DFT results

| crystal | space group | system | method | remark | formation enthalpy [eV/atom] | measured |
|---|---|---|---|---|---|---|
| BaCdSb2 | P4/nmm | - | MACE-MPA-0 (machine-learned potential) | - | -0.61 | - |
| Hg2Zn3STe4 | R3m | - | optPBE-vdW | doubtful: it includes the strain energy of another functional's geometry | -0.31 | - |
| Sb3Ga3N5As | P3m1 | - | PBEsol+D3(BJ) | doubtful: it includes the strain energy of another functional's geometry | 0.27 | - |
| TiRhCuSn | F-43m | - | RPA@r²SCAN | - | -0.52 | - |
| MoSnPt3Se10 | P3m1 | - | rVV10 | - | -0.30 | - |
| Y4Co4Ga | C2/m | - | SevenNet-0 (machine-learned potential) | - | -0.33 | - |
| Zr4Se3Te5 | Cm | - | r²SCAN+rVV10 | - | -1.10 | - |
| Ba2AlTaO6 (barium aluminum tantalate) | Fm-3m | - | MS2 | doubtful: it includes the strain energy of another functional's geometry | -3.21 | - |
| NbTa5Mo6 | Immm | - | PBEsol | - | -0.18 | - |
| Ti3Co4 | I4/mmm | - | LAK | doubtful: it includes the strain energy of another functional's geometry | -0.21 | - |
| SnGe3 | I-42d | - | PET-OMat-S (machine-learned potential) | - | 0.03 | - |
| SnMoGe2 | Pmc21 | - | mBEEF | doubtful: it includes the strain energy of another functional's geometry | 0.31 | - |
| Mo2STe3 | Pm | - | rev-vdW-DF2 | - | -0.42 | - |
| GaSnO3 | P-31m | - | r²SCAN+D3(BJ) | - | -1.79 | - |
| Sc3Hf3MnTeSe | P-6 | ferromagnetic | BEEF-vdW | doubtful: it includes the strain energy of another functional's geometry | -0.56 | - |
| Mg3Nb2S8 | C2/m | - | SevenNet-l3i5 (machine-learned potential) | - | -0.99 | - |
| rock-salt zinc telluride | - | - | RPA@r²SCAN | - | -0.28 | ZnTe (F-43m): formation enthalpy -28.1 kcal/mol (298 K) |
| Pb4Cd2Se5Te | P-3m1 | - | LDA | - | -0.46 | - |
| Pt2PbSi2 | P6_3/mmc | - | BEEF-vdW | - | -0.34 | - |
| Mg2RuFeO6 | R3 | R3-ordered, unlike-pair fraction 54% | PBEsol | doubtful | -1.75 | - |
| XeF3 | P21/c | - | vdW-DF-cx | doubtful: it includes the strain energy of another functional's geometry | -0.71 | - |
| Ag4In2SnSb | Pm | - | r2SCAN | - | 0.06 | - |
| In3Ga4P6As | Cm | - | optB88-vdW | doubtful: it includes the strain energy of another functional's geometry | -0.29 | - |
| Zr2TiSe6 | P-31m | - | rev-vdW-DF2 | - | -1.28 | - |
| MoCoSi | Pnma | - | revTPSS | doubtful: it includes the strain energy of another functional's geometry | -0.56 | - |
| ScMnPd4 | F-43m | - | PBEsol | - | -0.34 | - |
| ScSiS3 | R-3 | - | r²SCAN+D3(BJ) | - | -1.47 | - |
| Co2CuIn4 | C2/m | - | HSE06 | doubtful: it includes the strain energy of another functional's geometry | 0.08 | - |
| Zr6FeCd5 | Immm | - | PET-OMat-S (machine-learned potential) | - | -0.07 | - |
| Sr2RhAl | R3m | - | AM05 | doubtful: it includes the strain energy of another functional's geometry | -0.35 | - |
| Ti2CrRu | Fm-3m | - | TM | - | -0.33 | - |
| IrNi6Cu5 | Immm | - | SevenNet-l3i5 (machine-learned potential) | - | 0.05 | - |